ordered V3W1.5Mo0.5 [P21/m]
functional: PBEsol
modulus of rigidity: 54 GPa
modulus of elasticity in tension: 151 GPa

Ni2O5S [C2/m]
functional: r2SCAN+U
modulus of rigidity: 36 GPa
modulus of elasticity in tension: 93 GPa

O6RuSr2Ti [P4/mmm]
functional: r²SCAN
modulus of rigidity: 110 GPa
modulus of elasticity in tension: 278 GPa

Ag2GeS2Te [Imm2]
functional: r²SCAN
modulus of rigidity: 14 GPa
modulus of elasticity in tension: 38 GPa

Ba5OS4 [I4]
functional: r²SCAN
modulus of rigidity: 25 GPa
modulus of elasticity in tension: 63 GPa

Co3FeMn4 [Immm]
functional: r²SCAN
modulus of rigidity: 94 GPa
modulus of elasticity in tension: 232 GPa

Ca6Co3O12Ru [R32]
functional: r2SCAN+U
modulus of rigidity: 74 GPa
modulus of elasticity in tension: 190 GPa

OPb [P4/nmm]
functional: r²SCAN
modulus of rigidity: 12 GPa
modulus of elasticity in tension: 30 GPa

F6IrNa2 [P-31m]
functional: r²SCAN
modulus of rigidity: 22 GPa
modulus of elasticity in tension: 58 GPa

As4Se8Si [P-4]
functional: r2SCAN+rVV10
modulus of rigidity: 9 GPa
modulus of elasticity in tension: 22 GPa

Ga4GeSb2Se [I-42m]
functional: r2SCAN+rVV10
modulus of rigidity: 35 GPa
modulus of elasticity in tension: 87 GPa

L10 TiHg [P4/mmm]
functional: LDA
modulus of rigidity: 51 GPa
modulus of elasticity in tension: 136 GPa

CuHgTe2 [I-42d]
functional: r2SCAN+rVV10
modulus of rigidity: 11 GPa
modulus of elasticity in tension: 30 GPa

MgNiO4Sn [P4122]
functional: r²SCAN
modulus of rigidity: 67 GPa
modulus of elasticity in tension: 176 GPa

chalcopyrite As2CdSi
functional: r²SCAN
modulus of rigidity: 35 GPa
modulus of elasticity in tension: 89 GPa

B2CaGeO6 [R-3]
functional: r²SCAN
modulus of rigidity: 75 GPa
modulus of elasticity in tension: 192 GPa

tetragonal CrB [I41/amd]
functional: r²SCAN
modulus of rigidity: 243.1 GPa
modulus of elasticity in tension: 562 GPa

Nowotny–Juza LiPZn
functional: r2SCAN+rVV10
modulus of rigidity: 58 GPa
modulus of elasticity in tension: 138 GPa

ordered ScSe0.25S0.75 [Cmmm]
functional: r²SCAN
modulus of rigidity: 55 GPa
modulus of elasticity in tension: 140 GPa

Co3Ni [Pm-3m]
functional: r²SCAN
modulus of rigidity: 87 GPa
modulus of elasticity in tension: 230 GPa

Nb2Fe3Co [P63/mmc]
functional: r²SCAN
modulus of rigidity: 80 GPa
modulus of elasticity in tension: 206 GPa

BeCuGaSe3 [Cm]
functional: r2SCAN+rVV10
modulus of rigidity: 38 GPa
modulus of elasticity in tension: 98 GPa

Sc3In5 [Cmmm]
functional: r²SCAN
modulus of rigidity: 38 GPa
modulus of elasticity in tension: 95 GPa

MgPd4Au4 [I4/mmm]
functional: r²SCAN
modulus of rigidity: 44 GPa
modulus of elasticity in tension: 120 GPa